Simulation summary

- InGaCuO₄ (Cm): PBEsol magnetic moment per atom 0.1 Bohr magnetons per atom
- Hf₃N₂O₃ (Cmc2₁), P on the N site (PN) (3-fold site), on 1 of 8 sublattice sites: LDA (remark: doubtful: it includes the strain energy of another functional's geometry) energy of substitution 3.5 eV
- Y₂InN (R-3m): PBEsol electronic DOS in a window of about ±0.4 eV centered on the Fermi energy 0.581 states/eV per atom
- Fe₃CoRh₄As₈ (Cm): PBEsol average volume per atom 14 Å³ per atom
- Ba2ZnSi3 (Fmmm), neutral Si vacancy (site 2 of 2), 24-atom cell: r2SCAN electronic DOS in a window of about ±0.4 eV centered on the Fermi energy 0.436 states/eV per atom
- ordered Zn₂Sn₀.₅Ge₀.₅O₄ (I-4m2), Cd on the Zn site (CdZn), on 1 of 8 sublattice sites: HSE06 (remark: doubtful: it includes the strain energy of another functional's geometry) energy of substitution 1.2 eV
- KZrTe₂ (R3m): HSE06 electronic DOS in a window of about ±0.4 eV centered on the Fermi energy 0.446 states/eV per atom
- Sr₂CrTaO₆ (I4/m), neutral Sr vacancy (VSr), 30-atom supercell, referenced to the pure elements: HSE06 (remark: not the ground state; doubtful: it includes the strain energy of another functional's geometry) energy of formation 8.6 eV
- LaSeO₃F (P2₁/m): SevenNet-l3i5+D3(BJ) (machine-learned potential) bulk elastic modulus 39 GPa
- SrNiTeO6 (P312): PBEsol θD^el 441.2 K
- ScRhGe (Pnma), (010) face, thickness t = 4.1 Å: HSE06 electronic DOS in a window of about ±0.2 eV centered on the Fermi energy 0.566 states/eV per atom
- orthorhombic GeS (Pnma): rVV10 computed max. energy gap near EF 1.346 eV, computed E_gap (HOMO-LUMO) 1.346 eV [expt.: band gap 1.65 eV (orthorhombic, direct)]
- Zr3Sc5Pb8 (Cm): r2SCAN density 8.966 g/cm3, average nearest-neighbour interatomic distance 2.944 Å, cell parameter a 11.81 Å, cell parameter along the b axis 8.705 Å, c lattice constant 7.768 Å, lattice angle β of the conventional cell 90.44 degrees
- In2Ga2S3Se, sheet: LDA (remark: doubtful) hole eff. mass (directional harmonic avg.) 3.082 mₑ
- Ti₃Cr₅ (Im-3m): PBEsol cell parameter a 5.889 Å, density 6.562 g/cm3, average nearest-neighbour interatomic distance 2.550 Å, average distance from Cr to its 8 nearest neighbors 2.550 Å
- Sc4Sb3S (Cmmm): HSE06 bulk elastic modulus 77 GPa
- Ga₅AlN₆ (C222): r2SCAN cell parameter a 4.477 Å, cell parameter along the b axis 13.43 Å, c lattice constant 4.476 Å
- Ag₃Cu₂ (I4/mmm): PBEsol average volume per atom 15 Å³ per atom
- ZrCu₄Al₈ (Immm): r2SCAN cell parameter a 5.046 Å, cell parameter along the b axis 8.634 Å, c lattice constant 8.634 Å
- Ta₃Al₂C (P4₁32), Cd on the Al site (CdAl), 12.5% Cd doping: r2SCAN cell parameter a 7.081 Å, average distance from the dopant site to its 12 nearest neighbors 2.905 Å, atomic volume change ΔΩ/Ω0 0.938 %
- LaFe₂ (Fd-3m), neutral La vacancy (VLa), supercell of 24 atoms, under iron-rich conditions: PBEsol energy of formation 1.9 eV
- PdCuAgAu₅ (C2/c): PET-OMAD-S (machine-learned potential) polycrystalline shear wave velocity 1.398 km s⁻¹, θD^el 187.5 K
- Pt₃Cu (R-3m), (11-20) face, thickness t = 5.4 Å: r2SCAN average nearest-neighbour interatomic distance 2.586 Å, slab thickness d between the centres of the outermost atoms 3.982 Å, minimum distance between any two atoms 2.537 Å
- LaGd₃Cd₁₂ (P-6m2): r2SCAN computed electronic band gap 0.0 eV
- VO (R-3m), (11-20) face, thickness t = 7.9 Å: r2SCAN (remark: doubtful) computed electronic band gap 0.0 eV
- Ir3Si2 (P-3m1), (11-20) surface, 6.0 Å film: PBEsol surface energy 2.5 J/m2
- PdNi2Al3 (P4/mmm), (110) surface, 8.2 Å film: HSE03 vacuum work function 4.8 eV
- Zr₂Pd₃Te₁₀ (P-1): MS-B86bl electronic DOS in a window of about ±0.4 eV centered on the Fermi energy 0.463 states/eV per atom
- ordered In₀.₇₅Ga₀.₂₅As₀.₆₂₅Sb₀.₃₇₅ (Cm), Sn on the Sb site (SnSb) (site 2 of 3), on 1 of 6 sublattice sites: HSE06 energy of substitution 1.1 eV
- K₈Au₄P₂BiSb (Imm2): r2SCAN (remark: doubtful) hole eff. mass (directional harmonic avg.) 1.226 mₑ
- Co₂AuS₄ (I4₁/amd): r2SCAN electronic DOS in a window of about ±0.4 eV centered on the Fermi energy 0.397 states/eV per atom
- ordered PbS₀.₆₂₅Se₀.₁₂₅Te₀.₂₅ (P2/m), neutral Pb vacancy (VPb) (next to 3 S, 2 Se and 1 Te), 32-atom supercell, referenced to the pure elements: r2SCAN energy of formation 2.4 eV